Formula	Space group	System	Theory	Result
rhombohedral B$_7$N$_5$P$_2$	R3m	Si substitutional on B (site 5 of 7), 14.3% Si doping	DFT-PBEsol	density of electronic states g(E) within roughly 0.4 eV on either side of the Fermi level 0.111 states/eV per atom
cubic IrMoV$_2$	Fm-3m	Zr substitutional on vanadium, substitution level 1/16	DFT (r2SCAN)	ΔE$_{sub}$ 0.29 eV
trigonal Lu$_4$AgLi$_3$Te$_8$	P-3m1	-	hybrid DFT (HSE06)	calculated VBM–CBM gap 1.57 eV
Cs2TlMnCl6	Fm-3m	-	DFT-PBEsol	bulk modulus K 24 GPa